formula & case & functional & Hirshfeld charge on Co [e] & Hirshfeld charge q(CF₃) [e] & lowest CO ligand charge (Hirshfeld) [e] & maximum Hirshfeld partial charge among the CO ligands [e] & Hirshfeld spin population ρ$_{spin}$(Co) & Hirshfeld spin population on the CF3 ligand \\
\hline
gaseous Co(CF3)(CO)4⁺ & doublet, cation of: tetracarbonyl(trifluoromethyl)cobalt & ωB97X-D3(BJ) & 0.12 & -0.04 & 0.21 & 0.24 & 1.01 & -0.09 \\